First-principles data

r2SCAN on r2SCAN+rVV10 geometries predicts that an O atom (in ClMoO2; bonded to Mo, and to Ru of the surface; one of 2 alike) of the adsorbed product of the step MoO2Cl2 → MoO2Cl* + Cl* on clean Ru(0001) (surface coverage 0.99 nm⁻²) (remark: the product may have lower forms) has a ground-state partial charge on O from Bader analysis of -0.89 e, a Bader charge of O with the core hole (hole charge included) of -0.64 e and a gain in QTAIM electron population of the adsorbate due to the core hole (exaggerates the charge transfer) of 0.84.

r2SCAN on r2SCAN+rVV10 geometries gives a surface O atom (bonded to 3 Al, and to Ga of the adsorbate; level with the adsorbate-free surface's top heavy atom; one of 3 alike) beside reacted GaMe3 (split into CH3Ga (on O) and 2 × CH3 (on Al)) on pristine α-Al2O3(0001) (surface coverage 0.73 nm⁻²) (remark: other products may be lower) a ground-state partial charge on O from Bader analysis of -1.58 e, a Bader charge of O with the core hole (hole charge included) of -0.94 e and a max–min spread in initial-state O 1s chemical shifts among like atoms of 0.11 eV.

r²SCAN predicts that interstitial F complexed with a substitutional Ge impurity at the In site in cubic indium(III) oxide (defect charge 0, at the In position coordinated by 6 oxygen atoms at 2.18 Å) has a Bader effective charge of an individual O atom at a distance of 3.0 Å from the defect center of -1.29 e, a Bader effective charge of an individual O atom at a distance of 3.3 Å from the defect center of -1.29 e, a Bader effective charge of an individual In atom at a distance of 3.5 Å from the defect center of 1.96 e, a Bader effective charge of an individual O atom at a distance of 3.7 Å from the defect center of -1.28 e, a Bader effective charge of an individual O atom at a distance of 3.9 Å from the defect center of -1.29 e and a Bader effective charge of an individual O atom at a distance of 4.0 Å from the defect center of -1.27 e.

r²SCAN predicts that interstitial O next to interstitial O in 4H-SiC (P63mc) (4H polytype, charge -2, atom: O with 1 C at 1.44 Å and 2 Si at 1.63 to 2.09 Å, part of the defect) has a ground-state q_Bader(O) of -1.44 e.

r²SCAN gives interstitial F complexed with a substitutional Al impurity at the Ga site in IGZO (P2/m) (Ga and Zn ordered in rows, charge -1, atom: O with 1 Ga at 1.81 Å, 1 Al at 1.90 Å, 2 Zn at 2.18 Å and 1 F at 2.27 Å, 1.9 Å from the defect) a ground-state q_Bader(O) of -1.41 e and an O Bader charge variation ΔQ with respect to the perfect lattice of -0.11 e.

r2SCAN on r2SCAN+rVV10 geometries predicts that a surface O atom (bonded to 3 Hf, and to Si of the adsorbate; 1.2 Å below the adsorbate-free surface's top heavy atom) beside intact adsorbed Si(OEt)4 on hydroxylated (-111) face of monoclinic-phase HfO2 bearing 2.3 terminal and 2.3 bridging OH groups per square nanometer (surface coverage 0.76 nm⁻²) has a ground-state partial charge on O from Bader analysis of -1.44 e and a Bader charge of O with the core hole (hole charge included) of -0.87 e.

r2SCAN on r2SCAN+rVV10 geometries gives an O atom (in C4H12NO3Si; bonded to C and O) of the adsorbed product of the step O-SiMe2(NMe2)* + O3 → O-SiMe2(NMeCH2-OOOH)* (earlier: SiMe2(NMe2)2 binds at O-H and loses NMe2 as HNMe2) on (101) face of alpha-cristobalite SiO2 carrying 4.9 hydroxyls per square nanometre as single silanols (surface coverage 0.61 nm⁻²) (remark: the product may have lower forms) a ground-state partial charge on O from Bader analysis of -0.59 e.

r2SCAN on r2SCAN+rVV10 geometries predicts that an O atom (bonded to Mo, and to Ge of the surface) of intact adsorbed MoO2Cl2 on bare Ge(100) in the p(2×2) buckled-dimer reconstruction (surface coverage 0.78 nm⁻²) (remark: less sure, as electrons probably drifted into a level that the hole pulls down) has a Bader charge of O with the core hole (hole charge included) of -0.69 e and a gain in QTAIM electron population of the adsorbate due to the core hole (exaggerates the charge transfer) of 0.52.

r2SCAN on r2SCAN+rVV10 geometries predicts that an O atom (in C4H10AlO; bonded to C and Al, and to 2 Mo of the surface) of reacted AlMe2(OiPr) (split into C4H10AlO (on Mo) and CH3 (on Mo)) on clean Mo(110) (surface coverage 0.89 nm⁻²) (remark: other products may be lower) has a ground-state partial charge on O from Bader analysis of -1.35 e, a Bader charge of O with the core hole (hole charge included) of -0.84 e and a gain in QTAIM electron population of the adsorbate due to the core hole (exaggerates the charge transfer) of 0.63.

r²SCAN predicts that a substitutional Si impurity at the Hf site complexed with a substitutional Ga impurity at the Hf site in HZO (Pc) (-1 charge state, polar o-phase, Hf and Zr ordered on alternate (001) planes) has a Bader effective charge of an individual O atom at a distance of 0.8 Å from the defect center of -1.48 e, a Bader effective charge of an individual O atom at a distance of 2.0 Å from the defect center of -1.51 e, a Bader effective charge of an individual O atom at a distance of 2.3 Å from the defect center of -1.33 e, a Bader effective charge of an individual O atom at a distance of 2.4 Å from the defect center of -1.32 e, a Bader effective charge of an individual O atom at a distance of 2.6 Å from the defect center of -1.52 e and a Bader effective charge of an individual O atom at a distance of 2.7 Å from the defect center of -1.28 e.

r2SCAN on r2SCAN+rVV10 geometries predicts that a surface O atom (bonded to H and 2 Ir; donating an H bond to F; 0.4 Å above the adsorbate-free surface's top heavy atom) beside reacted HF (split into F (on Ir) and H (on O)) on (111) surface of iridium with 25% of its fcc hollows occupied by oxygen in a 2×2 superstructure (surface coverage 0.98 nm⁻²) (remark: other products may be lower) has a ground-state partial charge on O from Bader analysis of -1.02 e and a Bader charge of O with the core hole (hole charge included) of -0.75 e.

r2SCAN on r2SCAN+rVV10 geometries gives an O atom (in C4H10AlO; bonded to C and Al, and to W of the surface) of reacted AlMe2(OiPr) (split into C4H10AlO (on W) and CH3 (on W)) on clean W(110) (surface coverage 0.88 nm⁻²) (remark: other products may be lower) a ground-state partial charge on O from Bader analysis of -1.36 e, a Bader charge of O with the core hole (hole charge included) of -0.83 e and a gain in QTAIM electron population of the adsorbate due to the core hole (exaggerates the charge transfer) of 0.64.

r²SCAN predicts that a missing Y atom complexed with a missing O atom in cubic yttria (-1 charge state, on the yttrium site with 6 oxygen neighbors between 2.25 and 2.33 Å) has a Bader effective charge of an individual O atom at a distance of 3.5 Å from the defect center of -1.48 e, a 2-atom average QTAIM charge for the lower-valued of 2 kinds of O site 3.7 Å from the defect centre of -1.49 e, a q_Bader(O) for one atom 3.7 Å from the defect center (higher of 2 distinct values at this distance) of -1.43 e, a Bader effective charge of an individual Y atom at a distance of 3.7 Å from the defect center of 2.21 e, a Bader effective charge of an individual Y atom at a distance of 3.8 Å from the defect center of 2.20 e and a Bader effective charge of an individual Y atom at a distance of 4.2 Å from the defect center of 2.20 e.

r²SCAN predicts that a substitutional C impurity at the O site in magnesia (charge state +4) has an average net Bader charge of 3 oxygen atoms at a distance of 2.0 Å from the defect centre of -1.37 e, an average net Bader charge of 3 magnesium atoms at a distance of 2.1 Å from the defect centre of 1.64 e, an average net Bader charge of 3 magnesium atoms at a distance of 2.9 Å from the defect centre of 1.65 e, an average net Bader charge of 2 oxygen atoms at a distance of 3.1 Å from the defect centre of -1.66 e, a Bader effective charge of an individual Mg atom at a distance of 3.1 Å from the defect center of 1.65 e and an average net Bader charge of 2 oxygen atoms at a distance of 3.6 Å from the defect centre of -1.66 e.

r2SCAN on r2SCAN+rVV10 geometries predicts that an O atom (in C4H10AlO; bonded to C and Al; accepting 2 H bonds from N) of the adsorbed product of the step N-H* + AlMe2(OiPr) → N-AlMe(OiPr)* + CH4 on AlN(10-10) with one NH2 adsorbed at each top-layer Al site and one H at each top-layer N site (surface coverage 1.08 nm⁻²) (remark: the product may have lower forms) has a ground-state partial charge on O from Bader analysis of -1.38 e, a Bader charge of O with the core hole (hole charge included) of -0.79 e and a gain in QTAIM electron population of the adsorbate due to the core hole (exaggerates the charge transfer) of 0.15.

r2SCAN on r2SCAN+rVV10 geometries gives an O atom (bonded to H and C, and to Al of the surface) of intact adsorbed CF3COOH on bare NiAl(110) (coverage 1.08 per nm²) a ground-state partial charge on O from Bader analysis of -1.24 e, a Bader charge of O with the core hole (hole charge included) of -0.83 e and a gain in QTAIM electron population of the adsorbate due to the core hole (exaggerates the charge transfer) of 0.47.

r2SCAN on r2SCAN+rVV10 geometries predicts that a surface O atom (bonded to H and Ti, and to In of the adsorbate; donating an H bond to O; level with the adsorbate-free surface's top heavy atom) beside the adsorbed product of the step O-H* + InMe3 → O-InMe2* + CH4 on surface-hydroxylated anatase TiO2(001) (4.7 OH_t/nm²) (surface coverage 0.78 nm⁻²) (remark: the real surface's full reconstruction is left out; the product may have lower forms) has a ground-state partial charge on O from Bader analysis of -1.27 e and a Bader charge of O with the core hole (hole charge included) of -0.85 e.

r2SCAN on r2SCAN+rVV10 geometries predicts that a surface O atom (bonded to 4 Zn; 1.7 Å below the surface's top heavy atom; one of 6 alike) of fluorinated wurtzite ZnO(0001), with 5.6 bridging F per nm² (remark: the slab has an unscreened polarization field) has a ground-state partial charge on O from Bader analysis of -1.25 e and a Bader charge of O with the core hole (hole charge included) of -0.80 e.

r²SCAN gives an excess oxygen atom in a-Ta4N5 (most stable site in one supercell, with Ta atoms at 1.97, 2.15 and 2.20 Å) (remark: a most stable site has a host atom moved to another place, and a lower one may have been missed; a learned potential made the glass) a q_Bader(O) of -1.24 e, a partial atomic volume Ω_O (rough estimate) of 6.7 Å³ and a maximum host-atom displacement (N atom) of 2.14 Å.

r2SCAN on r2SCAN+rVV10 geometries predicts that a surface O atom (bonded to H and Si, and to Hf of the adsorbate; 0.1 Å below the adsorbate-free surface's top heavy atom; one of 2 alike) beside the adsorbed product of the step O-H* + HfCl4 → O-HfCl3* + HCl on Si(111), with one OH on each top Si atom (coverage 0.87 per nm²) (remark: an idealized termination; the product may have lower forms) has a ground-state partial charge on O from Bader analysis of -1.51 e, a Bader charge of O with the core hole (hole charge included) of -0.94 e and a max–min spread in initial-state O 1s chemical shifts among like atoms of 0.07 eV.

r²SCAN gives a substitutional F impurity at the O site in zircon-type hafnium orthosilicate (charge state +1) an average net Bader charge of 2 oxygen atoms at a distance of 2.9 Å from the defect centre of -1.48 e, an average net Bader charge of 2 oxygen atoms at a distance of 3.1 Å from the defect centre of -1.48 e, a Bader effective charge of an individual Si atom at a distance of 3.2 Å from the defect center of 3.19 e, a Bader effective charge of an individual O atom at a distance of 3.3 Å from the defect center of -1.48 e, a Bader effective charge of an individual O atom at a distance of 4.2 Å from the defect center of -1.46 e and a Bader effective charge of an individual O atom at a distance of 4.3 Å from the defect center of -1.47 e.

r2SCAN on r2SCAN+rVV10 geometries gives an O atom (bonded to O, and to 2 Cu of the surface; one of 2 alike) of intact adsorbed O2 on clean Cu(111) (surface coverage 1.14 nm⁻²) a ground-state partial charge on O from Bader analysis of -0.55 e, a Bader charge of O with the core hole (hole charge included) of -0.42 e and a gain in QTAIM electron population of the adsorbate due to the core hole (exaggerates the charge transfer) of 0.78.

r²SCAN predicts that Mg on Zr's site next to interstitial H in monoclinic ZrO2 (P21/c) (charge -1, atom: O with 1 H at 0.99 Å, 2 Zr at 2.16 to 2.26 Å, 1 Mg at 2.24 Å and 1 O at 2.62 Å, 1.0 Å from the defect) has a ground-state q_Bader(O) of -1.39 e and an O Bader charge variation ΔQ with respect to the perfect lattice of -0.09 e.

r²SCAN predicts that interstitial O diffusion in palladium (Fm-3m) (O in 3-fold Pd coordination at the rate-determining saddle point for three-dimensional diffusion) (remark: run without spin, though r2SCAN would give the crystal moments) has an O Bader charge of -0.78 e and an O Bader volume of 7.9 Å³.

r²SCAN predicts that an O atom (bonded to 3 Ti at 2.17 to 2.27 Å and 2 Zr at 2.18 to 2.43 Å; 3.3 Å from the defect's centre; 1.4 Å outside the electrode's outer plane that the polarization points away from) at Cl on O's site (1.6 Å into the orthorhombic Hf0.5Zr0.5O2 from the electrode's outer plane that the polarization points away from) in a stack of orthorhombic Hf0.5Zr0.5O2 thin film between (111)-oriented TiN electrodes, with 5.6 additional oxygen atoms per square nanometer (remark: one small model of the interface; the oxide has a head-to-head domain wall) has a Bader partial charge q of oxygen (ground state) of -1.41 e.

r²SCAN gives an O atom (bonded to 2 Hf at 2.06 to 2.18 Å and 1 W at 2.09 Å; 2.0 Å from the defect's centre; 2.1 Å into the orthorhombic Hf0.5Zr0.5O2 from the electrode's outer plane that the polarization points away from) at an O vacancy (3.9 Å into the orthorhombic Hf0.5Zr0.5O2 from the electrode's outer plane that the polarization points away from) in a stack of slab of orthorhombic Hf0.5Zr0.5O2 between the (001) faces of two tungsten electrodes, with a further 6.0 O atoms per square nanometre (remark: one small model of the interface; the stack has a lower, rebuilt form; includes a wider rearrangement of the stack) a Bader partial charge q of oxygen (ground state) of -1.31 e and an electron accumulation on the atom upon its core ionization, counted over bands within approx. 1 eV of the Fermi level of -0.01.